Simulation summary

With r²SCAN, we obtain for Ti5MoIn2 in I4/mmm an unsigned quadrupole coupling constant (QCC) of In of 152 MHz and a highest-frequency In NQR line of 25.4 MHz.

With r²SCAN, we obtain for Na3TlRh2O6 in C2/m an electron effective mass of 0.55 m_e.

With r²SCAN, we obtain for BHf<sub>4</sub>N<sub>3</sub> in Pm-3m, No. 221 an EFG tensor eigenvalue V<sub>zz</sub> for B of 0.00 ×10²¹ V/m², an EFG tensor eigenvalue V<sub>zz</sub> for N of 0.79 ×10²¹ V/m², an EFG asymmetry parameter η at the N site of 0.00, an unsigned quadrupole coupling constant (QCC) of N of 0.391 MHz and a highest-frequency N NQR line of 0.293 MHz.

Calculations on Br<sub>8</sub>Cs<sub>2</sub>PaTl in P2/m, No. 10 with r²SCAN+rVV10 yield a mean net atomic charge of Cs from Bader analysis of 0.86 e, a mean net atomic charge of Tl from Bader analysis of 0.72 e, a mean net atomic charge of Pa from Bader analysis of 2.43 e and a mean net atomic charge of Br from Bader analysis of -0.61 e.

Calculations on Y3Pd3Ga in C2/m with r²SCAN yield a g(E<sub>F</sub>) of 0.66 per eV per atom.

With r²SCAN, we obtain for CuIn<sub>5</sub>Y<sub>3</sub> in P-62m, No. 189 a bulk elastic modulus of 70 GPa.

Calculations on Ga<sub>3</sub>Mg<sub>2</sub>Ru in Cmcm, No. 63 with r²SCAN yield an interband contribution to ε<sub>2</sub> at 0.5 eV of 50, an interband contribution to ε<sub>2</sub> at 0.75 eV of 26, an interband contribution to ε<sub>2</sub> at 1 eV of 20, an interband contribution to ε<sub>2</sub> at 1.25 eV of 17, an interband contribution to ε<sub>2</sub> at 1.5 eV of 17 and an interband contribution to ε<sub>2</sub> at 2 eV of 19.

Calculations on K2PtI6 in P4/mnc with r²SCAN+rVV10 yield an energy offset between the first and second valence bands of 0.00 eV.

With r²SCAN, we obtain for ordered Ga<sub>0.75</sub>Al<sub>0.25</sub> in I4/mmm, No. 139 an unscreened plasma energy of the conduction electrons of 12.33 eV, a lowest unscreened intraband plasma energy over electric-field directions of 11.85 eV, a lowest plasmon excitation energy of 14.14 eV, a −ε<sub>1</sub>/ε<sub>2</sub> at 633 nm of 3.6, a solar absorptivity of the opaque material of 7 % and a visible light transmission (VLT) through a 10 nm film of 8 %.

Calculations on Ag<sub>2</sub>AlBSe<sub>4</sub> in I-4, No. 82 with r²SCAN yield a stiffness coefficient c<sub>11</sub> of 94.1 GPa, a stiffness coefficient c<sub>12</sub> of 57.2 GPa, a stiffness coefficient c<sub>13</sub> of 57.9 GPa, a stiffness coefficient c<sub>33</sub> of 78.5 GPa, a stiffness coefficient c<sub>44</sub> of 15.8 GPa and a stiffness coefficient c<sub>66</sub> of 30.4 GPa.

With r²SCAN, we obtain for Sb-121 Moessbauer spectrometry of Ca<sub>2</sub>Pd<sub>3</sub>Sb in R-3m, No. 166 a Sb isomer shift δ (vs. InSb) of 2.09 mm/s, a Mössbauer quadrupole coupling of antimony of -3.55 mm/s, an EFG tensor eigenvalue V<sub>zz</sub> for Sb of 8.09 ×10²¹ V/m² and an EFG asymmetry parameter η at the Sb site of 0.00.

With r²SCAN, we obtain for AgAs<sub>4</sub>Cu<sub>3</sub>La<sub>2</sub> in P-4m2, No. 115 a cell volume per atom of 19.3 Å3/atom.

Calculations on Cu<sub>11</sub>Y<sub>3</sub> in Immm, No. 71 with r²SCAN yield an average Bader volume per Y atom of 15.0 Å3 and an average Bader volume per Cu atom of 15.6 Å3.

Calculations on I<sub>2</sub>La<sub>2</sub>NiSi in P3m1, No. 156 with r²SCAN+rVV10 yield a cell volume per atom of 30.2 Å3/atom.

With r²SCAN, we obtain for KNaTlF5 in C2/c a m<sub>h</sub>* along a of 3.9 m_e and a b-axis hole mass m<sub>h</sub>,b of 7.8 m_e.

Calculations on AuLa<sub>2</sub>Ni in Pmc2<sub>1</sub>, No. 26 with r²SCAN yield a volume-normalised absorption cross-section of a small spherical particle in water over 400–700 nm of 19 μm²/μm³ and a volume-normalised absorption cross-section of a small spherical particle in water over 700–1350 nm of 4.9 μm²/μm³.

Calculations on O<sub>9</sub>Sb<sub>2</sub>Si<sub>3</sub> in P6<sub>3</sub>/m, No. 176 with r²SCAN+rVV10 yield an energy offset between the first and second valence bands of 0.52 eV.

With r²SCAN, we obtain for IrLi<sub>2</sub>Mg<sub>2</sub>NiSn<sub>2</sub> in P-4m2, No. 115 a g(E<sub>F</sub>) of 0.36 per eV per atom.

With r²SCAN, we obtain for Ge<sub>4</sub>La<sub>3</sub>Pd<sub>2</sub> in C2/m, No. 12 a g(E<sub>F</sub>) of 0.50 per eV per atom.

With r²SCAN+rVV10, we obtain for FeS<sub>6</sub>Ta<sub>2</sub> in Cm, No. 8 a conduction-band mass along the layers of 1.5 m_e, an electron density-of-states effective mass of 3.7 m_e, an effective conduction band density of states (300 K) of 1.8e+20 per cm³, an E<sub>CB2</sub> − E<sub>CB1</sub> of 0.00 eV, an effective mass of holes of 2.9 m_e and an in-plane hole effective mass m*<sub>h</sub>,∥ of 2.1 m_e.

Calculations on MoRu<sub>5</sub> in Cm, No. 8 with r²SCAN yield a mean net atomic charge of Mo from Bader analysis of 0.73 e and a mean net atomic charge of Ru from Bader analysis of -0.15 e.

With r²SCAN+rVV10, we obtain for Mg5InBi4 in C2/m a 5s-projected electron count per In site in the occupied bands of 1.5, an occupied In 5s band center relative to the Fermi level of -4.63 eV, a 5p-projected electron count per In site in the occupied bands of 1.6, a 6s-projected electron count per Bi site in the occupied bands of 1.8, an occupied Bi 6s band center relative to the Fermi level of -11.12 eV and a 6p-projected electron count per Bi site in the occupied bands of 4.5.

With r²SCAN, we obtain for CoGaRh<sub>2</sub> in P4/mmm, No. 123 a volume-normalised absorption cross-section of a small spherical particle in water over 400–700 nm of 14 μm²/μm³ and a volume-normalised absorption cross-section of a small spherical particle in water over 700–1350 nm of 5.0 μm²/μm³.

Calculations on HoGa3 in R-3m with r²SCAN yield a free-carrier plasma frequency of 4.15 eV, a square root of the mean-square Fermi velocity of 6.47 ×10⁵ m/s, a bulk resistivity × electron mean free path of 20.5 ×10⁻¹⁶ Ω m², a min. plasma freq. of 3.84 eV, a ħω_p (max) of 4.72 eV and an electrical resistivity times electron mean free path (ρ·λ) for transport along the best axis of 17.2 ×10⁻¹⁶ Ω m².